Computed values

With LAK on r2SCAN geometries, we obtain for Sn-doped 3C-SiC (F-43m) with 3.7% of the C sites substituted (1.8×10²¹ cm⁻³) (regularly spaced neutral dopants, constrained to the pristine r2SCAN cell, no SO coupling) (remark: not checked against measurements; the valence band edge is ill-defined) a calculated mean energy of the Sn p level in the gap (above the valence band edge) of 0.90 eV, a calculated bottom of the Sn p level in the gap (above the valence band edge) of -0.08 eV, a calculated top of the Sn p level in the gap (above the valence band edge) of 1.54 eV, an electron occupancy of the Sn p-derived defect level in the gap of 100 % and a share on Sn of the Sn p level in the gap of 35 %.